{"formula": "Y4Ru3Rh", "sg": "Pmmm", "xc": "r2SCAN meta-GGA", "interband part of Im ε(ω) at a photon energy of 3 eV": 9.3, "interband part of Im ε(ω) at a photon energy of 5 eV": 10}
{"formula": "tetragonal La₄Mg₃Al", "sg": "P4/mmm, #123", "xc": "r2SCAN meta-GGA", "electric field gradient (EFG) Vzz at aluminum nuclei [×10²¹ V/m²]": -1.29, "(Vxx − Vyy)/Vzz at the Al site": 0.00, "size of the Al NMR quadrupolar coupling CQ [MHz]": 4.57, "highest nuclear quadrupole resonance frequency of aluminum [MHz]": 1.37}